First-principles data

| Crystal | System | Theory | Remark | Result |
|---|---|---|---|---|
| p(2×2)-O/Ir(111) (0.25 ML, fcc hollow) | In atom (bonded to 3 C, and to 3 Ir of the surface) of intact adsorbed InMe3, θ = 0.98 nm⁻² | r2SCAN ΔSCF on r2SCAN+rVV10 geometries | its lab check passed, but had no case like this; its calibration, in a metal, may not carry over; at best metastable, as a reacted form is lower | In 3d5/2 BE (vs. EF, one-point calibration to experiment) 442.53 eV |
| fluorinated bixbyite In2O3(111) surface (3.4 bridging F/nm²) | - | HSE06 ΔSCF on r2SCAN+rVV10 geometries | its lab check passed, but had no case like this; its calibration, in a metal, may not carry over | BE(In 3d5/2) relative to E_vac for interior atoms ~4 Å beneath the surface (single-line experimental calibration) 449.83 eV |
| bare InP(110) surface | surface In atom (bonded to 3 P; 0.7 Å below the surface's top heavy atom; one of 6 alike) | r2SCAN ΔSCF on r2SCAN+rVV10 geometries | its calibration, in a metal, may not carry over | In 3d5/2 ionization potential (IP, relative to vacuum, aligned to one experimental line) 449.51 eV |
| bare non-crystalline InGaZnO4 | surface In atom (bonded to 3 O, and to C of the adsorbate; 0.5 Å below the adsorbate-free surface's top heavy atom) beside reacted (3-dimethylaminopropyl)dimethylindium (split into C6H15InN (on O) and CH3 (on In)), θ = 0.86 nm⁻² | HSE06 ΔSCF on r2SCAN+rVV10 geometries | its lab check passed, but had no case like this; one small patch, and a learned potential made the glass; its calibration, in a metal, may not carry over; other products may be lower | BE(In 3d5/2) relative to E_vac of the surface prior to adsorption (single-line experimental calibration) 450.00 eV |
| bare (0001)-oriented β-Si3N4 surface | In atom (bonded to 3 N of the surface) of reacted InMe3 (split into In (on N) and 3 × CH3 (on Si)), θ = 0.67 nm⁻² | HSE06 ΔSCF on r2SCAN+rVV10 geometries | its lab check passed, but had no case like this; the surface is metastable, as it has a lower form; its calibration, in a metal, may not carry over; other products may be lower | BE(In 3d5/2) relative to E_vac of the surface prior to adsorption (single-line experimental calibration) 451.11 eV |
| Ru(0001), with a quarter layer of O in hcp hollows (2×2) | In atom (bonded to 3 Cl, and to 3 Ru of the surface) of intact adsorbed InCl3, coverage 0.99 per nm² | RPBE ΔSCF on r2SCAN+rVV10 geometries | its lab check passed, but had no case like this; partly dissociated, with a bond stretched by over 18%; its calibration, in a metal, may not carry over; at best metastable, as a reacted form is lower | In 3d5/2 BE (vs. EF, one-point calibration to experiment) 444.17 eV |
| gaseous chlorodimethylindium (InMe2Cl) | In atom (bonded to 2 C and Cl), isolated molecule | HSE06 ΔSCF on r2SCAN+rVV10 geometries | its lab check passed, but lacked some of these elements; its calibration, in a metal, may not carry over | In 3d5/2 ionization potential (IP, relative to vacuum, aligned to one experimental line) 451.50 eV |
| bare NiSi(010), in the setting Pnma, whose b is the shortest axis | In atom (bonded to Ni of the surface) of reacted InCl3 (split into In (on Ni) and 3 × Cl (on Si)), coverage 0.89 per nm² | r2SCAN ΔSCF on r2SCAN+rVV10 geometries | its lab check passed, but had no case like this; the thin slab distorts; the surface is metastable, as it has a lower form; its calibration, in a metal, may not carry over; other products may be lower | In 3d5/2 BE (vs. EF, one-point calibration to experiment) 444.35 eV |